{"compound": "SiO2 (amorphous, 4.1 surface OH per nm²)", "system": "O atom (in C7H8OSi; bonded to C and Si; accepting an H bond from O) of the adsorbed product of the step O-H* + O-SiPh(OMe)2* → (O)2SiPh(OMe)* + MeOH (earlier: SiPh(OMe)3 binds at O-H and loses OMe as MeOH), 0.69 nm⁻² coverage", "method": "HSE06 ΔSCF on r2SCAN+rVV10 geometries", "remark": "its lab check passed, but had no case like this; one small patch, and a learned potential made the glass; the surface is metastable, as it has a lower form; the product may have lower forms", "O 1s XPS peak position on a binding-energy scale zeroed at the adsorbate-free surface's vacuum level and calibrated with one measured line [eV]": 538.34, "O 1s binding energy shift relative to the substrate peak [eV]": 0.17}